{"compound": "trigonal CdGeIn2O5", "space_group": "P3m1, no. 156", "method": "r2SCAN meta-GGA", "remark": "doubtful: it includes the strain energy of another functional's geometry", "ΔHf [eV atom⁻¹]": -1.28}
{"compound": "In2Ga2Al3As7", "space_group": "R3m", "system": "on the lattice of In2Ga2Al3P7", "method": "GGA-PBEsol", "strong optical absorption onset E_onset at 10 μm⁻¹ [eV]": 2.237, "R(589 nm) [%]": 36.59, "index of refraction n for 589 nm light": 4.037, "k at 589 nm": 0.310, "index of refraction n for 193 nm light": 1.246, "k at 193 nm": 2.790}
{"compound": "orthorhombic HfBa2STe2Se", "space_group": "Immm, no. 71", "system": "biaxially strained by -0.8% in the (010) plane", "method": "HSE06 hybrid DFT", "longest S bond length in the first coordination shell [Å]": 2.463, "εzz (z normal to the (010) plane) [%]": 0.392}
{"compound": "cubic Pt3Nb", "space_group": "Pm-3m, no. 221", "system": "[001] axis strained uniaxially by -1.5%", "method": "HSE06 hybrid DFT", "calculated band-gap energy [eV]": 0.00}
{"compound": "orthorhombic Au4Li", "space_group": "Immm, no. 71", "method": "SevenNet-l3i5 (machine-learned potential)", "mean atomic volume [Å3/atom]": 17.2}
{"compound": "IrRhNi4Al6", "space_group": "I4mm", "method": "PET-OMat-S (machine-learned potential)", "ΔHf [eV atom⁻¹]": -0.75}
{"compound": "orthorhombic Cu2InRh", "space_group": "Pmm2, no. 25", "method": "HSE06 hybrid DFT", "ΔHf [eV atom⁻¹]": -0.09}
{"compound": "monoclinic Ga4AuAgLa4", "space_group": "Cm, no. 8", "method": "GGA-PBEsol", "average first-shell bond length around the Ga site [Å]": 2.640}
{"compound": "body-centered cubic V", "system": "[111] axis strained uniaxially by +0.75%", "method": "PBEsol+DMFT", "maximum dynamically screened moment of a d shell in the paramagnetic state [μ_B]": 0.331, "largest instantaneous d-shell magnetic moment [μ_B]": 1.930, "quasiparticle mass enhancement 1/Z": 1.350}
{"compound": "Pd4Ag5", "space_group": "Immm", "system": "-1.5% biaxial strain in the (100) plane", "method": "PET-MAD-S 1.6 (machine-learned potential)", "mean atomic volume [Å3/atom]": 16.0}
{"compound": "Cs2Rb2Cu2PAs", "space_group": "Pm", "method": "PET-OMat-S (machine-learned potential)", "lowest Γ-point phonon frequency excluding acoustic modes (imaginary reported as negative) [cm⁻¹]": 27.46}
{"compound": "monoclinic PbGe2H6", "space_group": "C2/m, no. 12", "method": "vdW-DF-cx", "remark": "doubtful: it includes the strain energy of another functional's geometry", "ΔHf [eV atom⁻¹]": 0.24}